According to r2SCAN, V8NbZr3 in R3m has an occupation n_4d per Zr atom of 3.2, a normalized first moment of the occupied Zr 4d projected density of states about E_F of -1.25 eV, an occupation n_4d per Nb atom of 4.3, a normalized first moment of the occupied Nb 4d projected density of states about E_F of -1.33 eV, an occupation n_3d per V atom of 3.9 and a normalized first moment of the occupied V 3d projected density of states about E_F of -1.13 eV.
At the r2SCAN level, Sc2ZrAl in I4/mmm shows an occupation n_3d per Sc atom of 1.9, a normalized first moment of the occupied Sc 3d projected density of states about E_F of -1.14 eV, an occupation n_4d per Zr atom of 3.2, a normalized first moment of the occupied Zr 4d projected density of states about E_F of -1.30 eV, an occupation n_3p per Al atom of 2.6 and a normalized first moment of the occupied Al 3p projected density of states about E_F of -2.04 eV.
According to r2SCAN, PdRhMnSc in F-43m has an occupation n_3d per Sc atom of 1.8, a normalized first moment of the occupied Sc 3d projected density of states about E_F of -2.90 eV, an occupation n_3d per Mn atom of 5.4, a normalized first moment of the occupied Mn 3d projected density of states about E_F of -3.32 eV, an occupation n_4d per Rh atom of 8.5 and a normalized first moment of the occupied Rh 4d projected density of states about E_F of -2.70 eV.
At the r2SCAN+rVV10 level, Ni5AlTe2 in I4/mmm shows an occupation n_5p per Te atom of 4.2 and a normalized first moment of the occupied Te 5p projected density of states about E_F of -3.78 eV.
According to r2SCAN, In3Zr4Hf2N3 in C2/c has an occupation n_5p per In atom of 2.2, a normalized first moment of the occupied In 5p projected density of states about E_F of -2.90 eV, an occupation n_2p per N atom of 4.0 and a normalized first moment of the occupied N 2p projected density of states about E_F of -5.59 eV.
According to r2SCAN, MgLaNaH6 in P3 has an occupation n_5d per La atom of 2.1, a centre of gravity of the occupied La 5d states with respect to the top of the valence band of -2.03 eV, an occupation n_4f per La atom of 0.2, a centre of gravity of the occupied La 4f states with respect to the top of the valence band of -0.97 eV, an occupation n_1s per H atom of 1.4 and a centre of gravity of the occupied H 1s states with respect to the top of the valence band of -2.00 eV.
At the r2SCAN level, ThBC in P4_122 shows an occupation n_6d per Th atom of 2.3, an occupation n_5f per Th atom of 0.6, a normalized first moment of the occupied Th 5f projected density of states about E_F of -2.04 eV, an occupation n_2p per B atom of 2.3, an occupation n_2p per C atom of 3.1 and a normalized first moment of the occupied C 2p projected density of states about E_F of -3.17 eV.
According to r2SCAN, In7Cu5Sc in Imm2 has an occupation n_5p per In atom of 2.3 and a normalized first moment of the occupied In 5p projected density of states about E_F of -3.89 eV.
At the r2SCAN+rVV10 level, C5H5ClN2 in P21/c shows an occupation n_3p per Cl atom of 5.1 and a centre of gravity of the occupied Cl 3p states with respect to the top of the valence band of -3.79 eV.
According to r2SCAN+U, Pu2InCsCl8 in P2/m has an occupation n_5p per Cs atom of 6.0, a centre of gravity of the occupied Cs 5p states with respect to the top of the valence band of -7.18 eV, an occupation n_5s per In atom of 1.9, a centre of gravity of the occupied In 5s states with respect to the top of the valence band of -2.08 eV, an occupation n_5p per In atom of 0.6 and an occupation n_6d per Pu atom of 1.7.
According to r2SCAN, AgCu2Sc2 in P4/mbm has an occupation n_3d per Sc atom of 1.9, a normalized first moment of the occupied Sc 3d projected density of states about E_F of -1.91 eV, an occupation n_3d per Cu atom of 9.7, a normalized first moment of the occupied Cu 3d projected density of states about E_F of -3.53 eV, an occupation n_4d per Ag atom of 9.8 and a normalized first moment of the occupied Ag 4d projected density of states about E_F of -5.06 eV.
At the r2SCAN+U level, LiMo3O16P3 in P-1 shows an occupation n_4d per Mo atom of 3.5, a centre of gravity of the occupied Mo 4d states with respect to the top of the valence band of -5.06 eV, an occupation n_3p per P atom of 1.0, a centre of gravity of the occupied P 3p states with respect to the top of the valence band of -6.48 eV, an occupation n_2p per O atom of 4.9 and a centre of gravity of the occupied O 2p states with respect to the top of the valence band of -4.08 eV.
According to r2SCAN+rVV10, BaSrRu2Si2 in P4mm has an occupation n_5p per Ba atom of 6.0, a normalized first moment of the occupied Ba 5p projected density of states about E_F of -13.90 eV, an occupation n_4d per Ru atom of 7.7, a normalized first moment of the occupied Ru 4d projected density of states about E_F of -2.41 eV, an occupation n_3p per Si atom of 3.0 and a normalized first moment of the occupied Si 3p projected density of states about E_F of -3.00 eV.
According to r2SCAN, Al2GaPtSr in I4mm has an occupation n_3p per Al atom of 2.2 and a normalized first moment of the occupied Al 3p projected density of states about E_F of -3.35 eV.
According to r2SCAN, Rb2B10O14(OH)4·H2O in P-1 has an occupation n_2p per O atom of 4.9 and a centre of gravity of the occupied O 2p states with respect to the top of the valence band of -2.83 eV.
At the r2SCAN level, ErMnSn2 in Pbam shows an occupation n_5d per Er atom of 2.3, a normalized first moment of the occupied Er 5d projected density of states about E_F of -2.36 eV, an occupation n_3d per Mn atom of 5.6, a normalized first moment of the occupied Mn 3d projected density of states about E_F of -3.20 eV, an occupation n_5s per Sn atom of 1.4 and a normalized first moment of the occupied Sn 5s projected density of states about E_F of -7.58 eV.
At the r2SCAN level, La(OH)2I in P21/m shows an occupation n_5d per La atom of 1.2, a centre of gravity of the occupied La 5d states with respect to the top of the valence band of -3.69 eV, an occupation n_4f per La atom of 0.2, a centre of gravity of the occupied La 4f states with respect to the top of the valence band of -2.81 eV, an occupation n_2p per O atom of 4.9 and a centre of gravity of the occupied O 2p states with respect to the top of the valence band of -3.87 eV.
According to r2SCAN+U, FeNi2GeO6 in P1 has an occupation n_3d per Ni atom of 8.1, a centre of gravity of the occupied Ni 3d states with respect to the top of the valence band of -3.08 eV, an occupation n_3d per Fe atom of 5.6, a centre of gravity of the occupied Fe 3d states with respect to the top of the valence band of -6.07 eV, an occupation n_4s per Ge atom of 0.6 and a centre of gravity of the occupied Ge 4s states with respect to the top of the valence band of -8.05 eV.
At the r2SCAN level, ScFe2 in Fd-3m shows an occupation n_3d per Sc atom of 2.0, a normalized first moment of the occupied Sc 3d projected density of states about E_F of -1.39 eV, an occupation n_3d per Fe atom of 6.8 and a normalized first moment of the occupied Fe 3d projected density of states about E_F of -1.95 eV.
At the r2SCAN level, AgHfO(AsO4) in C2/c shows an occupation n_4p per As atom of 1.2, a centre of gravity of the occupied As 4p states with respect to the top of the valence band of -6.19 eV, an occupation n_2p per O atom of 5.0 and a centre of gravity of the occupied O 2p states with respect to the top of the valence band of -3.57 eV.
According to r2SCAN+U, RhNiNa4O6 in C2 has an occupation n_3d per Ni atom of 8.1, a centre of gravity of the occupied Ni 3d states with respect to the top of the valence band of -3.31 eV, an occupation n_4d per Rh atom of 6.7, a centre of gravity of the occupied Rh 4d states with respect to the top of the valence band of -4.16 eV, an occupation n_2p per O atom of 5.0 and a centre of gravity of the occupied O 2p states with respect to the top of the valence band of -2.70 eV.
At the r2SCAN+rVV10 level, ordered Zr0.5Ti0.5Bi2 in I422 shows an occupation n_4d per Zr atom of 3.3, a normalized first moment of the occupied Zr 4d projected density of states about E_F of -2.13 eV, an occupation n_3d per Ti atom of 2.9, a normalized first moment of the occupied Ti 3d projected density of states about E_F of -1.49 eV, an occupation n_6s per Bi atom of 1.8 and a normalized first moment of the occupied Bi 6s projected density of states about E_F of -11.19 eV.
At the r2SCAN level, NaLi2TiF8 in P2/m shows an occupation n_3d per Ti atom of 1.7, a centre of gravity of the occupied Ti 3d states with respect to the top of the valence band of -2.88 eV, an occupation n_2p per F atom of 5.6 and a centre of gravity of the occupied F 2p states with respect to the top of the valence band of -1.56 eV.
At the r2SCAN+U level, NpSrTl2F8 in Pmmm shows an occupation n_5f per Np atom of 3.6, a centre of gravity of the occupied Np 5f states with respect to the top of the valence band of -1.00 eV, an occupation n_2p per F atom of 5.6 and a centre of gravity of the occupied F 2p states with respect to the top of the valence band of -3.36 eV.
According to r2SCAN+rVV10, VTi2S6 in P-1 has an occupation n_3d per Ti atom of 2.7, an occupation n_3d per V atom of 3.7, a normalized first moment of the occupied V 3d projected density of states about E_F of -2.76 eV, an occupation n_3p per S atom of 4.5 and a normalized first moment of the occupied S 3p projected density of states about E_F of -3.08 eV.
At the r2SCAN+rVV10 level, C22H36CuN6O12 in P-1 shows an occupation n_2p per C atom of 2.6, a centre of gravity of the occupied C 2p states with respect to the top of the valence band of -5.23 eV, an occupation n_2p per O atom of 4.8 and a centre of gravity of the occupied O 2p states with respect to the top of the valence band of -3.78 eV.
According to r2SCAN+rVV10, C5H4BF3N2O3 in Pca21 has an occupation n_2p per C atom of 2.7, a centre of gravity of the occupied C 2p states with respect to the top of the valence band of -4.14 eV, an occupation n_1s per H atom of 0.7, a centre of gravity of the occupied H 1s states with respect to the top of the valence band of -5.13 eV, an occupation n_2p per B atom of 0.8 and a centre of gravity of the occupied B 2p states with respect to the top of the valence band of -5.31 eV.
At the r2SCAN level, CaMg4Pd2 in P42/mnm shows an occupation n_4d per Pd atom of 9.7 and a normalized first moment of the occupied Pd 4d projected density of states about E_F of -3.10 eV.
According to r2SCAN, AlGa4Zn in C2/c has an occupation n_3d per Zn atom of 9.9, a normalized first moment of the occupied Zn 3d projected density of states about E_F of -7.78 eV, an occupation n_4s per Ga atom of 1.2, a normalized first moment of the occupied Ga 4s projected density of states about E_F of -5.82 eV, an occupation n_4p per Ga atom of 2.1 and a normalized first moment of the occupied Ga 4p projected density of states about E_F of -3.96 eV.
At the r2SCAN+rVV10 level, UAcSr2S6 in P2_1/c shows an occupation n_6d per Ac atom of 1.9, an occupation n_5f per Ac atom of 0.5, a centre of gravity of the occupied Ac 5f states with respect to the top of the valence band of -2.59 eV, an occupation n_6d per U atom of 2.7, an occupation n_5f per U atom of 2.8 and a centre of gravity of the occupied U 5f states with respect to the top of the valence band of -0.90 eV.
At the r2SCAN+rVV10 level, C14H15ClN2OPd in P-1 shows an occupation n_2p per N atom of 3.4, a centre of gravity of the occupied N 2p states with respect to the top of the valence band of -5.71 eV, an occupation n_1s per H atom of 0.6, a centre of gravity of the occupied H 1s states with respect to the top of the valence band of -5.88 eV, an occupation n_4d per Pd atom of 8.8 and a centre of gravity of the occupied Pd 4d states with respect to the top of the valence band of -1.68 eV.
At the r2SCAN level, LaPd4CuIn2 in R-3m shows an occupation n_3d per Cu atom of 9.8, a normalized first moment of the occupied Cu 3d projected density of states about E_F of -2.40 eV, an occupation n_5s per In atom of 1.2, a normalized first moment of the occupied In 5s projected density of states about E_F of -6.15 eV, an occupation n_5p per In atom of 2.1 and a normalized first moment of the occupied In 5p projected density of states about E_F of -3.06 eV.